[DFT (r2SCAN)] B1 Ba1 F5 in No. 31: computed smallest direct gap = 8.784 eV